DFT results

TiNbTc$_2$ in Fm$\bar{3}$m, (110) facet by r2SCAN+rVV10 → work function φ 4.6 eV
MoGa2 in Cmcm, (131) surface by DFT (r2SCAN) → work function φ 4.4 eV